Computed values

| Compound | Symmetry | Case | Theory | Remark | Result | expt. |
|---|---|---|---|---|---|---|
| Y2Sc2AlN5 (100) | C2/m | thickness t = 18.8 Å | r2SCAN+SOC | - | specific surface energy 3.00 J/m^2 | - |
| In5AlAsP3Sb2 | Pm | - | HSE | - | calculated energy gap 0.38 eV | - |
| PtCoNi2Si2 | P4mm | - | DFT-LDA | - | calculated energy gap 0.00 eV | - |
| Ag4Cu4PO5 | C2 | distant pair | AM05 | - | D(E) averaged from about 0.4 eV below to about 0.4 eV above EF 0.298 states/eV per atom | - |
| LiMgWPd9 | I4/mmm | - | HISS | - | calculated energy gap 0.00 eV | - |
| SrCu2Si2 | I4/mmm | - | HSE | - | calculated energy gap 0.00 eV | - |
| LaAu2 | - | (110) film, roughly 8 Å in thickness, outermost Au sites occupied by Ag | HSE | - | D(E) averaged from about 0.2 eV below to about 0.2 eV above EF 0.638 states/eV per atom | - |
| SrNa2SeS | C2/m | - | HSE | - | calculated energy gap 3.64 eV | - |
| TaNb2W2Mo | Amm2 | - | GGA-PBEsol | - | lowest optical phonon frequency at Γ (imaginary shown as negative) 117.0 1/cm | - |
| WMo2Cr | F-43m | - | MACE-MPA-0 (machine-learned potential) | - | lowest optical phonon frequency at Γ (imaginary shown as negative) 178.6 1/cm | - |
| CsCl-type IrAl | - | Ir-site Pt (Pt_Ir), site fraction 1/16 | revTPSS | doubtful: it includes the strain energy of another functional's geometry | substitution energy E_sub 0.51 eV | - |
| Mn4Ni3Pd | I4/mmm | - | GGA-PBEsol | - | D(E) averaged from about 0.4 eV below to about 0.4 eV above EF 0.710 states/eV per atom; spin polarization P close to the Fermi level -41.90 %; maximum local spin moment 3.549 μB; E_MCA (positive: easy axis, negative: easy plane) -0.016 meV per atom; magnetocrystalline anisotropy constant K (K > 0 for an easy axis) -0.201 MJ/m³; orbital magnetic moment μL of the most magnetic species 0.011 μB | - |
| Ta4CN | C2/m | - | HSE | - | D(E) averaged from about 0.4 eV below to about 0.4 eV above EF 0.330 states/eV per atom | - |
| ordered In0.5Ga0.5P | P1 | Ga-site Ru (Ru_Ga) (site 1 of 2), site fraction 1/8 | HSE | doubtful: a hybrid seldom loses a moment, so this one has probably kept a false state from its start | calculated widest band gap in the vicinity of the Fermi level 0.708 eV; calculated HOMO-LUMO energy gap ΔEHL 0.000 eV; total magnetic moment per cell 0.000 μB; maximum local spin moment 0.000 μB | undoped In0.5Ga0.5P (phase not stated): band gap 1.8 eV |
| ZrVTe4 | P2/m | sheet, 2 layers | TM | doubtful | D(E) averaged from about 0.2 eV below to about 0.2 eV above EF 0.433 states/eV per atom; spin polarization P close to the Fermi level 53.01 % | - |
| ordered W0.8Mo0.2GeSi | P1 | - | GGA-PBEsol | - | D(E) averaged from about 0.4 eV below to about 0.4 eV above EF 0.193 states/eV per atom | - |
| 1T-vanadium disulfide | - | vanadium-site W (W_V), site fraction 1/9 | DFT-LDA | - | D(E) averaged from about 0.4 eV below to about 0.4 eV above EF 0.586 states/eV per atom; total magnetic moment per cell 0.009 μB; maximum local spin moment 0.002 μB | - |
| BaHfAs2 (11-20) | R-3m | thickness t = 6.0 Å | PET-OMat-S (machine-learned potential) | - | specific surface energy 0.75 J/m^2 | - |
| LiRaFeF6 | P312 | - | GGA-PBEsol | - | maximum local spin moment 4.037 μB | - |
| Au4GeSb3 | Pm-3m | - | LDA (VWN) | - | D(E) averaged from about 0.4 eV below to about 0.4 eV above EF 0.449 states/eV per atom | - |
| HfNi6Sb | P4/mmm | - | r2SCAN+rVV10+SOC | - | D(E) averaged from about 0.4 eV below to about 0.4 eV above EF 0.531 states/eV per atom | - |
| Cs8AgAuBr6 | Immm | - | GGA-PBEsol | - | mean atomic volume 46.7 Å³ per atom | - |
| WMnPd14 | P4/mmm | neutral Pd vacancy defect (Vac_Pd) (site 4 of 5), relative to the pure elements, supercell of 32 atoms | r²SCAN | - | energy of formation 1.35 eV | - |
| Y8CP3S4 | R-3m | Y-site La (La_Y) (next to 1 C, 2 P and 3 S), site fraction 1/16 | r²SCAN | - | D(E) averaged from about 0.4 eV below to about 0.4 eV above EF 0.267 states/eV per atom | - |
| Cs2AuSb | Cmcm | neutral Sb-on-Au antisite defect (Sb_Au), relative to the pure elements, supercell of 32 atoms | DFT-LDA | doubtful: it includes the strain energy of another functional's geometry | energy of formation 0.09 eV | - |
| Pt4S2Se3Te3 | - | Br substituting for Te (site 1 of 3) in a sheet, 1 in 6 | r2SCAN+D3(BJ) | - | lattice parameter along the a axis 3.732 Å; length of lattice vector b 6.475 Å; thickness excluding van der Waals radii 8.480 Å; avg. dopant–NN distance (3 neighbors) 2.724 Å; relative change in area per atom -1.606 % | - |
| Ti8V3CrIr4 | Pm-3m | - | LAK | - | D(E) averaged from about 0.4 eV below to about 0.4 eV above EF 0.648 states/eV per atom; spin polarization P close to the Fermi level -77.21 %; maximum local spin moment 2.336 μB | - |
| K2BaMnV2O8 | P-3m1 | neutral O vacancy (2-fold site), 28-atom cell | vdW-DF | - | total magnetic moment per cell 10 μB; maximum local spin moment 4.441 μB | - |
| ZrTa2WC4 | - | (11-20) film, roughly 8 Å in thickness, outermost Ta sites occupied by Hf | GGA-PBEsol | - | D(E) averaged from about 0.2 eV below to about 0.2 eV above EF 0.403 states/eV per atom | - |
| AlB2-type TiB2 | P6/mmm | Pt substituting for Ti, 1 in 8 | WC | doubtful: it includes the strain energy of another functional's geometry | substitution energy E_sub 5.38 eV | - |
| LaNi2BiAs (100) | P4/nmm | thickness t = 4.4 Å | DFT-LDA | doubtful: the cells may differ in a second way, such as a distortion that only some of them made, so their differences needn't come from the stated change | WF 4.19 eV | - |
| AuCuIn4 | P4/mmm | - | SevenNet-l3i5 (machine-learned potential) | - | Voigt–Reuss–Hill shear modulus 12.32 GPa; E_VRH 34.45 GPa; elastic stiffness constant C11 72.62 GPa; elastic stiffness constant C12 47.66 GPa; elastic stiffness constant C13 47.65 GPa; elastic stiffness constant C33 75.44 GPa | - |